Calculated properties

compound, symmetry, system, functional, remark, result
elementary step *RhCl(PF3)2 + *AlH2 → *Rh(PF3)2 + *AlH2Cl on the Rh(111) surface, -, -, optB88-vdW//rev-vdW-DF2, this method puts whole depositions too far uphill; a bond is so stretched that an adsorbate may be little more than its pieces, ΔE of reaction with adsorbates at infinite separation -0.66 eV
unsupported 6-cation-layer HfO2 (-111) slab cleaved from the monoclinic P21/c phase, -, "Hf-site Sm doping in the second metal layer, 2 Sm and 1 vacant O site per 44 Å² of film, uncapped", PBEsol on r²SCAN+rVV10 geometries, the same calculation in r2SCAN+rVV10 missed its lab check, segregation energy from the film's middle (negative if favorable) -0.373 eV per Sm
WSi2 (tungsten silicide), I4/mmm, migration of the Li interstitial, RPBE on r²SCAN geometries, not checked against measurements, barrier to migration parallel to the (001) plane 2.12 eV; upper limit on the migration energy for diffusion in all three dimensions 2.99 eV
beta-Si3N4, P63/m, "Mn on Si's site, in the growth that favours it most, with chemical potentials relative to the elements of -0.65 eV for Mn and -1.6 eV for Si", r²SCAN with HSE06 band edges, the defect may not keep this charge in a larger cell; not checked against measurements, E_form at the VBM (q = +2) 2.44 eV
"interstitial C impurity at the (1 -4 0)/(-10 -2 7) asymmetric Σ51 boundary, 48.9°, in bcc Mo", -, "MLIP stability rank 3/123 (rank 1 most stable), solute coverage 0.81 atoms/nm²", PBEsol + Landauer transport, the same calculation in r2SCAN missed its lab check on pure metals' clean boundaries, change in specific resistance relative to the clean grain boundary 0.031 fΩ m²; areal resistance 1.01 fΩ m²; mean reflection coefficient for electrons arriving from the (1 -4 0) grain 57.0 %; mean reflection coefficient for electrons arriving from the (-10 -2 7) grain 54.8 %; G/A (Landauer) 0.5522 ×10¹⁵ S/m²
gas-phase dissociative electron attachment e⁻ + InH2(SiMe3) → InH2⁻ + SiMe3, -, -, ωB97M-V//ωB97X-D3(BJ), not checked against measurements, thermodynamic energy threshold E_thr at 0 K 1.37 eV
Al2O3/SiO2/Si(001), -, O atom (bonded to 2 Si at 1.61 to 1.65 Å with an angle of 138°; 3.4 Å from the defect's centre; 0.8 Å into the amorphous SiO2 from the Si/SiO2 interface at the channel's lower face) at a Si dangling bond (backed by three Si) (charge 0; spin moment 1 μB; 0.7 Å into the Si from the Si/SiO2 interface at the channel's lower face) in a stack, PBEsol ΔSCF on HSE06 geometries, atoms' shifts narrowly missed their lab check; one small model of the interface, initial-state part of the O 1s shift (relative to the mean line inside the amorphous SiO2 on the channel's upper face without the defect) -0.20 eV; final-state (screening) part of the O 1s shift (relative to the mean line inside the amorphous SiO2 on the channel's upper face without the defect) -0.84 eV
Ni/Si-terminated NiSi(010) slab with Pt substituted for one of its top-layer Si atoms, -, unit cell with b < a < c, rev-vdW-DF2, this method missed its lab check on pure metals, E_f(Pt_Si) with respect to solid Pt and Si 0.60 eV; energy of segregation from the corresponding site 5.0 Å deep to this site (negative if favorable) -0.91 eV